Calculated properties

diffusion of the pair of substitutional Cu and a vacancy on Ni sites in bulk NiAl by PBEsol (remark: the same calculation in r2SCAN missed its lab check) => migration barrier 2.67 eV
diffusion of the pair of substitutional S and a vacancy on Si sites along the coincidence interface of C54 TiSi2(001) with Si-terminated 3C-SiC(111), matched at 3:7 surface cells, rotated by 10.7°, SiC strained by 1.6% and 1%, with a the shortest axis and c the longest by r²SCAN (remark: this method missed its lab check; an idealized interface) => migration barrier (along [110]) 2.41 eV, migration barrier (in the plane, perpendicular to [110]) 2.41 eV, migration barrier in the easiest direction minus the bulk's 1.52 eV, migration barrier in the easiest direction minus the bulk's, plus the segregation energy -0.98 eV
diffusion of the O self-interstitial along the (210) twin boundary in monoclinic HfO2, charge -2 by DD-PBE0 (remark: the same calculation in r2SCAN missed its lab check; no finite-size charge correction; the two grains differ in potential) => migration barrier (along [001]) 1.12 eV, migration barrier (in the plane, perpendicular to [001]) 1.81 eV, migration barrier in the easiest direction minus the bulk's 0.88 eV
Ni3Si (space group Pm-3m), Mg migration by the interstitial mechanism by PBEsol on r2SCAN geometries (remark: not checked against measurements) => migration barrier (in all three dimensions) 1.74 eV, solution energy at the highest saddle (against bulk Mg) 5.89 eV
Ti<sub>3</sub>SiC<sub>2</sub> (titanium silicon carbide) (space group P6<sub>3</sub>/mmc), vacancy-assisted Sn migration, substitutional on the Si site, paired with V_Si by optB86b-vdW on r2SCAN geometries (remark: not checked against measurements; activation energies built on it missed their lab check) => migration barrier (within the (001) plane) 0.85 eV, top of the highest hop in which the guest moves (above the lowest guest-vacancy pair) 0.85 eV
diffusion of the pair of substitutional Cu and a vacancy on Al sites in bulk CsCl-type IrAl by r²SCAN (remark: not checked against measurements) => migration barrier 2.61 eV
RuAl (ruthenium aluminide) (space group Pm-3m), vacancy-assisted Nb migration, substitutional on the Al site, paired with V_Al by PBEsol on r2SCAN geometries (remark: not checked against measurements; activation energies built on it missed their lab check) => migration barrier (in all three dimensions) 3.69 eV, top of the highest hop in which the guest moves (above the lowest guest-vacancy pair) 3.69 eV
TaB<sub>2</sub> (tantalum diboride) (space group P6/mmm), Au<sub>i</sub> migration by PBEsol on r2SCAN geometries (remark: not checked against measurements) => migration barrier (within the (001) plane) 4.00 eV, upper bound on the migration barrier (in all three dimensions) 5.15 eV, solution energy at the highest saddle (against bulk Au) 12.94 eV, energy of the true interstitial above the lowest form, where it takes a host atom's site 4.99 eV, migration barrier as a true interstitial, never resting on a host atom's site 0.20 eV
diffusion of the pair of substitutional Sn and a vacancy on Si sites in bulk C11b MoSi2 by RPBE (remark: not checked against measurements) => migration barrier 0.80 eV
Ru2Al3 (space group I4/mmm), Be migration by the vacancy mechanism, on Ru's site, paired with a vacancy of Ru by PBEsol on r2SCAN geometries (remark: not checked against measurements; activation energies built on it missed their lab check) => migration barrier (within the (001) plane) 3.14 eV, upper bound on the migration barrier (in all three dimensions) 5.50 eV, top of the highest hop in which the guest moves (above the lowest guest-vacancy pair) 3.14 eV
Nb2N (space group P-31m), Mg migration by the vacancy mechanism, on Nb's site, paired with a vacancy of Nb by PBEsol on r2SCAN geometries (remark: not checked against measurements; activation energies built on it missed their lab check) => migration barrier (within the (001) plane) 3.34 eV, upper bound on the migration barrier (in all three dimensions) 3.76 eV, top of the highest hop in which the guest moves (above the lowest guest-vacancy pair) 1.53 eV
IrSi (iridium monosilicide) (space group Pnma), Ga<sub>i</sub> migration, c > a > b by r²SCAN (remark: not checked against measurements) => migration barrier (along [010]) 0.55 eV, migration barrier (within the (100) plane) 1.20 eV, migration barrier (in all three dimensions) 1.51 eV, solution energy at the highest saddle (against bulk Ga) 2.49 eV, energy of the true interstitial above the lowest form, where it takes a host atom's site 0.42 eV, migration barrier as a true interstitial, never resting on a host atom's site 1.56 eV
NbSi<sub>2</sub> (niobium disilicide) (space group P6<sub>2</sub>22), vacancy-assisted Sc migration, substitutional on the Nb site, paired with V_Nb by RPBE on r2SCAN geometries (remark: not checked against measurements; an upper bound; activation energies built on it missed their lab check) => migration barrier (along [001]) 4.66 eV, upper bound on the migration barrier (in all three dimensions) 4.73 eV, top of the highest hop in which the guest moves (above the lowest guest-vacancy pair) 4.66 eV
RhAl (rhodium aluminide) (space group Pm-3m), vacancy-assisted vanadium migration, substitutional on the Rh site, paired with V_Rh by r²SCAN (remark: not checked against measurements; an upper bound; activation energies built on it missed their lab check) => migration barrier (in all three dimensions) 3.63 eV, top of the highest hop in which the guest moves (above the lowest guest-vacancy pair) 3.41 eV
V2AlC (space group P63/mmc), Pd migration by the vacancy mechanism, on Al's site, paired with a vacancy of Al by RPBE on r2SCAN geometries (remark: not checked against measurements; activation energies built on it missed their lab check) => migration barrier (within the (001) plane) 0.82 eV, top of the highest hop in which the guest moves (above the lowest guest-vacancy pair) 0.82 eV
diffusion of the pair of substitutional P and a vacancy on Si sites along the (112)[1-10] symmetric tilt grain boundary in C11b WSi2 by PBEsol (remark: not checked against measurements) => migration barrier (along [1-10]) 2.55 eV, migration barrier (along [11-1]) 2.81 eV, migration barrier in the easiest direction minus the bulk's 1.59 eV, migration barrier in the easiest direction minus the bulk's, plus the segregation energy -0.45 eV